DFT results

crystal & case & method & remark & IR intensity per cell with the field normal to the surface [km/mol] \\
\hline
otherwise H-passivated Si(001)-(2×1) surface & band of the Si-Cl stretch of Cl bonded to Si (mixed with the motion of the slab's own bonds; one mode per cell) at the reacting site before the step Cl* + H* → HCl(g) (with both atoms from the first of two neighbouring top atoms that aren't dimerised (SiH-Cl and SiH-H); each site atom also has an outer H), slab model with a cell area of 2.4 nm² & GGA-PBEsol & not checked against measurements & 21 \\